{"compound": "α-cristobalite SiO2(101) with 4.9 single silanols per nm²", "system": "surface Si atom (bonded to 3 O, and to S of the adsorbate; 1.4 Å below the adsorbate-free surface's top heavy atom) beside reacted atomic S (turned into HOS (with OH from the slab, on Si)), coverage 0.61 per nm²", "method": "r²SCAN ΔSCF on r²SCAN+rVV10 geometries", "remark": "its lab check passed, but had no case like this; other products may be lower", "Si 2p3/2 binding energy (referenced to the vacuum level of the adsorbate-free surface, calibrated to one measured line) [eV]": 108.27, "silicon 2p3/2 core-electron binding energy shift (ΔCEBE) from the same level in the substrate [eV]": -0.37, "Si 2p3/2 initial-state shift vs. the substrate line [eV]": -0.01, "final-state term of ΔE_B(Si 2p3/2) relative to the substrate peak [eV]": -0.36}